{"formula": "GaSe-prototype AlSe (one layer) over a polar α-In2Se3-prototype Ga2Se3 monolayer", "case": "1×1/1×1, polar layer adapted to the lattice by strain, P toward GaSe-type AlSe, stacked on the fourfold-metal face", "xc": "HSE06 on r2SCAN+rVV10 geometries", "remark": "not checked against measurements", "conduction band offset (GaSe-type AlSe's edge minus the polar layer's) [eV]": -0.455, "conduction band edge of GaSe-type AlSe relative to the vacuum below the polar layer [eV]": -5.098}
{"formula": "polar α-In2Se3-type monolayer In2Te3 covered with a monolayer of PtSe2", "case": "2×2/√3×√3 stacking, 30° rotation, mismatch taken up by the polar layer, its sixfold-coordinated side facing PtSe2 and its dipole pointing away", "xc": "HSE06 on r2SCAN+rVV10 geometries", "remark": "not checked against measurements", "CBO (PtSe2 CBM minus polar-layer CBM) [eV]": 0.550, "ECB of PtSe2 on the vacuum scale (zero in the vacuum beneath the polar layer) [eV]": -3.079}